Simulation summary

DFT-r2SCAN gives an O atom (bonded to 2 Ga and 2 Zn; to 2 Ga and 1 Zn without the defect; 2.78 Å from the defect) at interstitial H (charge -1; as H on metal; nearest metals Zn at 1.7 Å, Zn at 1.8 Å, Ga at 3.0 Å, Ga at 3.1 Å and Ga at 3.1 Å) in amorphous Ga-Zn-O with Ga:Zn = 1:1 (remark: such values missed their lab check; a learned potential made the glass; usually not the lowest form at this charge) a nuclear quadrupole coupling constant C_Q of ¹⁷O of 4.27 MHz and a η (EFG) of 0.50.
ωB97M-V/SMD//B3LYP-D4 gives the first transition state in the aqueous cleavage of the Si-O bond of Si(CH3)F2-OSiH3 (a cluster model of a low-k organosilicate) by water (3 further explicit waters, in pure water, associative path; at this point: Si-O forms) a WBI of the Si–O bond to the leaving group of 0.73, a charge of the central Si in Knizia's intrinsic atomic orbital scheme of 1.90 e, an intrinsic atomic orbital (IAO) charge of the departing oxygen of -1.01 e and a WBI of the forming Si–O bond of 0.20.
LAK on r²SCAN geometries gives an In atom (bonded to 5 O; 3.59 Å from the defect) at interstitial H (charge -1; as H on metal; nearest metals In at 1.8 Å, Zn at 2.0 Å, Ga at 2.7 Å, In at 2.8 Å and Zn at 2.9 Å) in amorphous In-Ga-Zn oxide (In:Ga:Zn = 3:1:2) (remark: such values missed their lab check, which had only other elements; a learned potential made the glass; usually not the lowest form at this charge; includes a lasting rearrangement of the glass) a ¹¹⁵In nuclear quadrupole coupling constant (C_Q) of 134 MHz.
optB88-vdW//rev-vdW-DF2 predicts that RhCp(CO)2 adsorbed on Rh(211) precovered with 7.3 CO per nm² (1.78 nm² of surface per periodic cell) (remark: the same calculation in rev-vdW-DF2 missed its lab check on clean surfaces; a bond is so stretched that an adsorbate may be little more than its pieces; it may split as it lands) has a change in adsorption energy relative to the clean surface (positive = weaker binding) of 1.23 eV.
HSE06 ΔSCF on r²SCAN+rVV10 geometries gives an N atom (bonded to 2 C and Ti) of intact adsorbed Ti(NMe2)4 on adsorbate-free β-Si3N4(0001) (coverage 0.67 × 10¹⁴ cm⁻²) (remark: not checked against measurements; the surface is metastable, as it has a lower form; at best metastable, as a reacted form is lower; less sure, as electrons probably drifted into a level that the hole pulls down) a N 1s core-level shift with respect to N bound to 2 C and Ti in gaseous Ti(NMe2)4 of 2.17 eV.
r²SCAN with HSE06 band edges gives interstitial molybdenum (Mo_i) in inverse spinel Zn2SnO4 (P4122) (remark: a lower state may be missing; the guest may have taken a host atom's site; an unsure finite-size correction) an E_ZPL (hole capture, initial charge +3) of 1.82 eV, an E_rel (h⁺ capture at q = +3) of 0.79 eV, a mean phonon energy ħω for hole capture at q = +3 of 64 meV, a lower limit of the Huang-Rhys parameter for hole capture at q = +3 of 12.4, a classical hole capture barrier (q = +3) of 0.34 eV and a spectral width of the emission at T = 300 K (h⁺ capture, initial q = +3) of 0.58 eV.
BEEF-vdW on rev-vdW-DF2 geometries gives an ordered monolayer of the carboxylic acid C7H5F9O2 (R-COOH → RCOO* + ½ H2, R = 1H,1H,2H,2H-perfluorohexyl) on bare Al(111) (remark: not checked against measurements; a thicker slab binds a little more weakly; a small difference, which magnifies errors) a ΔE per added molecule (2.42 → 2.90 molecules/nm², ΔE < 0 favorable) of -1.8 eV and a ΔE per added molecule (2.90 → 3.63 molecules/nm², ΔE < 0 favorable) of -2.5 eV.
a mean-field microkinetic model on rev-vdW-DF2 (worse than guessing on published processes) predicts that plasma-free ALD of Cu metal on Cu(111) by successive pulses of [CuCl]3, HI and H2 (doses: 10 Pa for 2 s then 100 Pa for 10 s then 100 Pa for 10 s, with 5 s purges) (remark: this model missed its lab check; growth may be false or begin too cold, as the functionals may put it too far downhill; by-products leave only because the model's crowding weakens their binding; near this end, growth may be false, as a reactant would probably just condense) has a bottom of the ALD process temperature window, scan of 50–400 °C of 50 °C.